Calculated properties

* fivefold-coordinated site on GaF3(01-12), ligand transfer F* + HCl → Cl* + HF, which hands Cl to a top Ga atom (originally bonded to 5 F), 2.01 nm² cell: r²SCAN+rVV10 (remark: the ligand ends on another atom) ΔE_ZPE for the reaction, from isolated reactants to isolated products 0.04 eV
* 2×1-reconstructed Si(001), otherwise H-terminated, reaction SiH2CH3* + H* → SiH2* + CH4(g) (elimination from an adsorbed fragment; the group's CH3 leaves with the other site's H) at neighbouring atoms of two dimers in one row (Ge-SiH2CH3 and Ge-H), 2.36 nm² cell: r²SCAN+rVV10 (remark: the path's product lies well above the lowest) change in the reaction energy on including ZPE, with the products fully separated 0.00 eV
* Si(100)-(2×1), with one H on each dimer atom, etch step (*Si)2(*SiH)SiH + H(g) → (*Si)(*SiH)SiH2 + *Si (H• breaking the Si-Si back bond; doped with As; As in place of a subsurface Si, two bonds from the site), 1.18 nm² cell: r²SCAN+rVV10 (remark: a state is metallic, and so sensitive to the k-mesh; for very heavy doping, and the dopant's effect is uncertain by about 0.1 eV) ΔZPE of reaction, from isolated reactants to product 0.19 eV
* clean Ge(001)-(2×1) surface, reaction SiH2(g) → SiH2* (addition to dangling bonds; the Si atom bridges the two sites) at neighbouring atoms of two dimers in one row (bare Ge and bare Ge), 2.56 nm² cell: r²SCAN+rVV10 (remark: a structure isn't fully relaxed) ΔZPE of reaction (separated reactants → product) 0.15 eV
* 4H-polytype SiC, (000-1) surface with bilayer steps, remaining dangling bonds terminated by H, reaction F* + H* → HF(g) (recombinative desorption) at an atom of a step's edge and the lower terrace's nearest (Si-F and C-H), 2.62 nm² cell: r²SCAN+rVV10 (remark: a state with two lone dangling bonds may have a lower, spin-polarized form) change in the reaction energy on including ZPE, with the products fully separated -0.15 eV
* fluorinated m-HfO2(-111), F areal density 18.3 × 10¹⁴ cm⁻², ligand transfer F* + SiHCl(CH3)2 → Cl* + SiHF(CH3)2, which hands Cl to a top Hf atom (originally bonded to 5 F and 3 O), 1.31 nm² cell: r²SCAN+rVV10 (remark: the ligand ends on another atom; the starting site has a lower form; the surface is metastable, as it has a lower form) ΔE_ZPE for the reaction, from isolated reactants to isolated products 0.00 eV
* hydrogen-terminated Ge(001)-2×1 surface, reaction SiH2(g) + H* → SiH3* (insertion in a surface bond) at a surface Sn atom next to Ge, 2.56 nm² cell: r²SCAN+rVV10 (remark: a structure isn't fully relaxed) ΔZPE of reaction (separated reactants → product) 0.18 eV
* hydroxylated β-Ga2O3(010) with 5.8 terminal and 5.8 bridging OH/nm², reaction O-H* + ZnCl2 → O-ZnCl* + HCl (first ligand exchange), 1.37 nm² cell: r²SCAN+rVV10 change in zero-point energy from the separated reactants to the separated products -0.11 eV
* glassy Si2N2O, reaction Si-O + HF → Si-F + H-O of one molecule with one Si-O bond, at one 1.64 Å bond picked as typical, with the attacked Si bonded to 1 O and 3 N, and the leaving O to 2 Si at an angle of 122° to the bond: r²SCAN+rVV10 (remark: a learned potential made the glass; other bonds change too; the attacked bond doesn't fully break) zero-point energy correction to the reaction energy (relative to the free gas and the empty glass) 0.12 eV
* glassy AlN, reaction Al-N + H2 → Al-H + H-N of one molecule with one Al-N bond, at one 1.97 Å bond picked as typical, with the attacked Al bonded to 4 N, and the leaving N to 4 Al at angles of 89°, 107° and 112° to the bond: r²SCAN+rVV10 (remark: a learned potential made the glass; other bonds change too) zero-point energy correction to the reaction energy (relative to the free gas and the empty glass) 0.28 eV
* a-Si3N4 with 4.3 NH2/nm² and 4.3 NH/nm², etch step (*N)3SiF + HF(g) → (*N)2SiF2 + *NH (HF breaking the Si-N back bond), at the Si that starts bonded to F at 1.60, N at 1.73, N at 1.76 and N at 1.78 Å, whose 1.78 Å bond breaks, 1.16 nm² cell: r²SCAN+rVV10 (remark: its edge-sharing tetrahedra may be unusually reactive; one patch of a glass that a learned potential made; one site of one small amorphous model; the surface is metastable, as it has a lower form) ΔZPE of reaction, from isolated reactants to product 0.13 eV
* defective α-AlF3(01-12) surface with one AlF3 added as an ad-unit, ligand transfer F* + SiCl4 → Cl* + SiFCl3, which hands Cl to the added Al atom (originally bonded to 5 F), 1.92 nm² cell: r²SCAN+rVV10 (remark: the product has a lower form) ΔE_ZPE for the reaction, from isolated reactants to isolated products -0.03 eV
* fluorinated m-ZrO2(-111), F areal density 18.0 × 10¹⁴ cm⁻², ligand transfer F* + TiCl4 → Cl* + TiFCl3, which hands Cl to a top Zr atom (originally bonded to 5 F and 3 O), 1.33 nm² cell: r²SCAN+rVV10 (remark: other bonds change too; the product has a lower form; the starting site has a lower form; the surface is metastable, as it has a lower form) ΔE_ZPE for the reaction, from isolated reactants to isolated products 0.00 eV
* non-crystalline SiC hydrogenated to 42 at.% H (cell formula Si40C44H60), reaction Si-H + NH3 → Si-NH2 + H2 of one molecule with one Si-H bond, at one 1.5 Å bond picked for a low product, with the attacked Si bonded to 1 H and 3 C, and the leaving H to 1 Si: r²SCAN+rVV10 (remark: the glass is a bond-switching model) ΔE_ZPE for the reaction of the free gas with the empty glass, with the by-product removed to the gas phase -0.14 eV
* otherwise clean Si(001)-(2×1) with one subsurface P atom directly below the reaction site, reaction BH2* → BH* + H* (decomposition of an adsorbed fragment; the group's H moves to a surface Si atom that is three or more bonds from its site, and its B atom bonds to a surface Si atom that is two bonds from its site) at the two atoms of one dimer (Si-BH2 and Si-H), 2.36 nm² cell: r²SCAN+rVV10 (remark: the surface rearranged as it relaxed) change in the calculated reaction energy on including ZPE -0.03 eV
* unfunctionalized a-InGaZnO4, reaction H2 → H* + H* (dissociative adsorption), 1.16 nm² cell: r²SCAN+rVV10 (remark: a product with both H on O may be much lower; one patch of a glass that a learned potential made) zero-point correction to the reaction energy (from the separated reactants to the product) 0.18 eV
* unpassivated MgO(100) surface, ligand transfer O* + Hhfac → O-H* + hfac*, which hands hfac to a top Mg atom (originally bonded to 5 O), 1.41 nm² cell: r²SCAN+rVV10 ΔZPE of reaction (separated reactants → product) -0.02 eV
* SiO2 glass with six Si atoms per OH group (represented by Si36O75H6), reaction Si-O + HF → Si-F + H-O of one molecule with one Si-O bond, at one 1.61 Å bond picked as typical, with the attacked Si bonded to 4 O, and the leaving O to 2 Si at an angle of 156° to the bond: r²SCAN+rVV10 (remark: the glass is a bond-switching model; the attacked bond doesn't fully break) zero-point energy correction to the reaction energy (relative to the free gas and the empty glass) 0.11 eV
* bare TiN film surface, (100) orientation, reaction MoF6 → MoF5* + F* (dissociative adsorption), 1.16 nm² cell: r²SCAN+rVV10 (remark: its electronic state is in doubt; the path was followed in a higher electronic state) ΔZPE of reaction (separated reactants → product) 0.00 eV
* unpassivated NiO(100) surface, etch step F2(g) → 2 F (each on 1 Ni) (F2 breaking its F-F bond), 1.38 nm² cell: r²SCAN+rVV10 (remark: no Hubbard U) ΔZPE of reaction (separated reactants → product) 0.01 eV
* unpassivated Ir(111) surface, reaction SiH2Cl2 → SiH2Cl* + Cl* (dissociative adsorption), 1.02 nm² cell: r²SCAN+rVV10 (remark: other bonds change too) ΔZPE of reaction (separated reactants → product) -0.03 eV
* bare Cu(100), etch step CCl4(g) → CCl3 (on 4 Cu) + Cl (on 4 Cu), where the CCl3 is held only through its Cl, with no bond from its C to the surface (CCl4 breaking its C-Cl bond), 1.01 nm² cell: r²SCAN+rVV10 (remark: a far lower form of the product probably exists) ΔZPE of reaction (separated reactants → product) -0.08 eV
* α-cristobalite SiO2(101) slab terminated by 4.9 single Si–OH groups per nm² of surface, etch step (*O)3Zr(OH) + HF(g) → (*O)3ZrF + H2O(g) (HF replacing OH; Zr in place of the reacting Si atom), 1.63 nm² cell: r²SCAN+rVV10 ZPE(separated products) − ZPE(separated reactants) 0.02 eV
* MgF2(110), ligand transfer F* + SiCl2(CH3)2 → Cl* + SiFCl(CH3)2, which hands Cl to a top Mg atom (originally bonded to 5 F), 1.58 nm² cell: r²SCAN+rVV10 (remark: the ligand ends on another atom) ΔE_ZPE for the reaction, from isolated reactants to isolated products 0.00 eV